{"compound": "rhombohedral LaAlO3", "space_group": "R-3c", "system": "Ca on La's site next to interstitial H, charge 0, atom: Al with 6 O at 1.82 to 2.05 Å, 2.0 Å from the defect", "method": "r2SCAN", "Bader charge of Al (ground state) [e]": 2.51, "change in the Bader charge of Al (from the perfect crystal) [e]": -0.01}
{"compound": "gaseous AsMe2(tBu)", "system": "name: (tert-butyl)dimethylarsine", "method": "ωB97M-V//ωB97X-D3(BJ)", "change in the cation's energy on relaxing from the neutral's geometry [eV]": -0.58}
{"compound": "V_O near the a-Al2O3/β-Ga2O3(-201) interface", "system": "1.4 Å into the amorphous Al2O3 from interface 1, at a site bonded to 3 Al, Fermi level at the VBM of β-Ga2O3, against O2 molecules", "method": "r2SCAN", "remark": "one site in one model; a lower structure may be missing; not checked against measurements", "formation energy (charge +2) [eV]": 1.30}
{"compound": "cubic ceria", "system": "Pd at an interstitial site", "method": "DD-RSH-CAM", "distance from the Pd atom to its nearest neighbour, O (charge +4) [Å]": 2.01, "distance from the Pd atom to its nearest neighbour, O (charge +2) [Å]": 2.03, "distance from the Pd atom to its nearest neighbour, O (charge +1) [Å]": 2.24, "distance from the Pd atom to its nearest neighbour, O (charge 0) [Å]": 2.42, "distance from the Pd atom to its nearest neighbour, O (charge -1) [Å]": 2.43}